{"compound": "C13H15N5O2S", "space_group": "P-1", "method": "r2SCAN+rVV10", "hole mass (at 24° from a) [m_e]": 6.4, "hole mass (at 20° from the normal to the ac plane) [m_e]": 24, "hole mass (at 14° from the normal to the ab plane) [m_e]": 31}
{"compound": "Ti3Nb3Sn2", "space_group": "R32, no. 155", "method": "DFT (r2SCAN)", "resistivity times mean free path along worst axis [×10⁻¹⁶ Ω m²]": 13.8, "spin polarisation of current [%]": 11}
{"compound": "C13H13Cl2CuN3OS", "space_group": "P-1, no. 2", "method": "r2SCAN+rVV10", "other spins edge below the valence band top [eV]": 0.01, "other spins edge above the conduction band bottom [eV]": 1.68}
{"compound": "Tl2AgCrCl6", "space_group": "C2/m, no. 12", "method": "r2SCAN+U+rVV10", "energy of formation [eV per atom]": -1.18}
{"compound": "Ca2MgSe3", "space_group": "Immm, no. 71", "method": "DFT (r2SCAN)", "distance to the next valence band [eV]": 0.00}
{"compound": "Fe5Ni4", "space_group": "I4/mmm", "method": "r2SCAN with spin–orbit coupling", "orbital moments (spins along c, Ni) [μB]": 0.057, "orbital moments (spins along a, Ni) [μB]": 0.049}
{"compound": "μ-Nb6Fe7", "space_group": "R-3m, no. 166", "method": "DFT (r2SCAN)", "net moment [μB per atom]": 0.00}
{"compound": "MgZrCl6", "space_group": "P-31c", "method": "r2SCAN+rVV10", "mean Bader basin volume (Mg) [Å³]": 5.4, "mean Bader basin volume (Zr) [Å³]": 11.6, "mean Bader basin volume (Cl) [Å³]": 30.9}